compound & symmetry & system & theory & substitution energy [eV] \\
\hline
Ag1 Cu6 & I4/mmm & gold on the silver site (Au_Ag), 1 out of 5 & GGA-PBEsol & -0.3 \\
Sc6Al2CN & I4/mmm & Ge substituting for Al, 1 in 6 & PET-OMat-S (machine-learned potential) & -0.7 \\
NbW3S2Se6 & Imm2 & Ga substituting for W (next to 6 Se), 1 in 6 & r2SCAN+D3(BJ) & 3.7 \\
Sc5SnBi4 & I4/m & Pb substituting for Bi, 1 in 12 & GGA-PBEsol & 1.0 \\